NbNi$_2$Al$_5$ (space group I4/mmm), (100) surface, 7.9 Å film by r2SCAN+rVV10 => E$_{vac}$ − E$_F$ 4.48 eV